* the gas-phase dissociation InMe2(OSiMe3) → InMe2 + OSiMe3: r2SCAN-D4//ωB97X-D3(BJ) (remark: not checked against measurements) dissociation energy at 0 K 3.99 eV